Q: What does DFT (r2SCAN) give for a Ga atom (bonded to 4 O; 3.86 Å from the defect) at interstitial H (charge -1; as a hydroxyl; nearest metals Ga at 2.5 Å, Ga at 2.6 Å, Zn at 2.6 Å, Ga at 2.8 Å and Zn at 2.9 Å) in melt-quenched amorphous InGaZnO4 (quench rate 270 K/ps) (remark: such values missed their lab check; a learned potential made the glass; it may ionize in a larger cell; metals trap two of the electrons, and in HSE06 such forms are almost never as stable as charge +1)?
A: The quadrupole coupling C_Q of ⁷¹Ga is 18.2 MHz and the field-gradient asymmetry η is 0.25.

Q: What does DFT (r2SCAN) give for a Ga atom (bonded to 5 O; 3.71 Å from the defect) at an O vacancy holding one H (charge -1; as H on metal; the missing O was bonded to 4 Ga; nearest metals Ga at 1.2 Å, Ga at 1.5 Å, Ga at 3.2 Å, Ga at 3.4 Å and Ga at 3.4 Å) in amorphous Ga2O3 (remark: such values missed their lab check; a learned potential made the glass; metals trap two of the electrons, and in HSE06 such forms are almost never as stable as charge +1)?
A: The quadrupole coupling C_Q of ⁷¹Ga is 7.1 MHz and the field-gradient asymmetry η is 0.56.

Q: What does DFT (r2SCAN) give for a Ga atom (with a share of the trapped electrons; neighbours O at 1.91, 1.92 and 1.94 Å; nearest metal Ga at 2.40 Å; 2.02 Å from the defect) at an O vacancy holding one H (charge -1; as H on metal; the missing O was bonded to 2 Ga and 1 Zn; nearest metals Ga at 1.3 Å, Ga at 2.0 Å, Zn at 2.1 Å, Ga at 3.1 Å and Ga at 3.3 Å) in amorphous Ga-Zn oxide (Ga:Zn = 2:1) (remark: such values missed their lab check; a learned potential made the glass; metals trap two of the electrons, and in HSE06 such forms are almost never as stable as charge +1)?
A: The quadrupole coupling C_Q of ⁷¹Ga is -18.2 MHz and the field-gradient asymmetry η is 0.56.

Q: What does HSE06 on r²SCAN geometries give for a Ga atom (bonded to 4 O; to 5 O without the defect; 2.36 Å from the defect) at an O vacancy (charge +2; the missing O was bonded to 1 In and 2 Ga; nearest metals Ga at 2.2 Å, In at 2.3 Å, Ga at 2.4 Å, Ga at 3.4 Å and Zn at 3.5 Å) in amorphous In-Ga-Zn oxide (In:Ga:Zn = 2:3:1) (remark: such values missed their lab check; a learned potential made the glass)?
A: The quadrupole coupling C_Q of ⁷¹Ga is 9.0 MHz.

Task: estimate the LAK on r²SCAN geometries result for a Ga atom (with a share of the trapped electrons; neighbours O at 1.85, 1.89 and 1.97 Å; nearest metal In at 2.64 Å; 1.71 Å from the defect) at an O vacancy (charge 0; the missing O was bonded to 3 In and 1 Ga; nearest metals Ga at 1.7 Å, In at 2.2 Å, In at 2.5 Å, In at 2.6 Å and Zn at 3.1 Å) in amorphous In-Ga-Zn oxide (In:Ga:Zn = 1:3:2) (remark: such values missed their lab check; a learned potential made the glass; the sign means little, as η is near 1).
Answer: quadrupole coupling C_Q of ⁷¹Ga -25.3 MHz and field-gradient asymmetry η 0.95

Task: estimate the r²SCAN with semicore states result for a Ga atom (bonded to 4 O at 1.81 to 1.87 Å) (the lower in coupling of 2 such) in amorphous In-Ga-Zn-O (In:Ga:Zn = 1:1:4) (no defects, quench #3) (remark: such values missed their lab check; a learned potential made the glass).
Answer: quadrupole coupling C_Q of ⁷¹Ga -12.3 MHz

Task: estimate the HSE06 on r²SCAN geometries result for a Ga atom (bonded to 4 O; 3.74 Å from the defect) at interstitial H (charge -1; as H on metal; nearest metals Zn at 1.6 Å, In at 2.3 Å, In at 2.6 Å, Ga at 3.4 Å and In at 3.6 Å) in amorphous In-Ga-Zn-O (In:Ga:Zn = 2:2:1) (remark: such values missed their lab check; a learned potential made the glass; usually not the lowest form at this charge).
Answer: quadrupole coupling C_Q of ⁷¹Ga 20.9 MHz

Q: What does r²SCAN with semicore states give for a Ga atom (bonded to 5 O at 1.80 to 2.20 Å) in amorphous In-Ga-Zn-O (In:Ga:Zn = 2:1:2) (no defects, quench #2) (remark: such values missed their lab check; a learned potential made the glass; the sign means little, as η is near 1)?
A: The quadrupole coupling C_Q of ⁷¹Ga is 29.1 MHz.

Q: What does HSE06 on r²SCAN geometries give for a Ga atom (bonded to 4 O; 3.71 Å from the defect) at interstitial H (charge +1; as a hydroxyl; nearest metals Ga at 2.4 Å, Ga at 2.5 Å, In at 2.7 Å, Ga at 2.8 Å and Ga at 3.0 Å) in amorphous indium gallium oxide with an atomic In:Ga ratio of 1:5 (remark: such values missed their lab check; a learned potential made the glass)?
A: The quadrupole coupling C_Q of ⁷¹Ga is -13.4 MHz.

Task: estimate the DFT (r2SCAN) result for a Ga atom (bonded to 5 O; 3.92 Å from the defect) at interstitial H (charge +1; as a hydroxyl; nearest metals In at 2.5 Å, In at 2.6 Å, Ga at 2.6 Å, In at 2.6 Å and In at 2.7 Å) in amorphous indium gallium oxide with an atomic In:Ga ratio of 2:1 (remark: such values missed their lab check; a learned potential made the glass).
Answer: quadrupole coupling C_Q of ⁷¹Ga 10.0 MHz and field-gradient asymmetry η 0.68

Task: estimate the DFT (r2SCAN) result for a Ga atom (bonded to 4 O; 2.83 Å from the defect) at interstitial H (charge +1; as a hydroxyl; nearest metals Ga at 2.4 Å, Zn at 2.6 Å, Zn at 2.8 Å, Ga at 2.8 Å and In at 3.0 Å) in amorphous In-Ga-Zn oxide (In:Ga:Zn = 1:1:2) (remark: such values missed their lab check; a learned potential made the glass; the sign means little, as η is near 1).
Answer: quadrupole coupling C_Q of ⁷¹Ga 12.9 MHz and field-gradient asymmetry η 0.97

Task: estimate the LAK on r²SCAN geometries result for a Ga atom (bonded to 4 O at 1.82 to 1.89 Å) (the 3rd highest in coupling of 3 such) in amorphous gallium zinc oxide with an atomic Ga:Zn ratio of 1:1 (no defects, quench #1) (remark: such values missed their lab check; a learned potential made the glass).
Answer: quadrupole coupling C_Q of ⁷¹Ga -17.4 MHz

Task: estimate the LAK on r²SCAN geometries result for a Ga atom (bonded to 4 O at 1.83 to 1.90 Å) in amorphous In-Ga-Zn-O (In:Ga:Zn = 1:3:6) (no defects, quench #4) (remark: such values missed their lab check; a learned potential made the glass).
Answer: quadrupole coupling C_Q of ⁷¹Ga 17.6 MHz